Simulation summary

We ran r²SCAN on CuRuSrSi2 in No. 119 and found that its electronic DOS in a window of about ±0.2 eV centered on the Fermi energy is 0.564 states/eV per atom, its intraband plasma frequency ωp (isotropic average) is 4.353 eV, its ωp (basal plane) is 4.724 eV, its bare c-axis plasma frequency ωp,c is 3.495 eV, its direction-averaged ρλ is 13.01 10⁻¹⁶ Ω m² and its basal-plane ρλ is 10.77 10⁻¹⁶ Ω m².

When CaScS2 in P4/mmm (on the lattice of CaYS2) is calculated with GGA-PBEsol, the electronic DOS in a window of about ±0.2 eV centered on the Fermi energy is 0.394 states/eV per atom, the Fermi-surface average of vF is 5.711 10⁵ m/s, the intraband plasma frequency ωp (isotropic average) is 4.206 eV, the ωp (basal plane) is 4.251 eV, the bare c-axis plasma frequency ωp,c is 4.115 eV and the direction-averaged ρλ is 17.01 10⁻¹⁶ Ω m².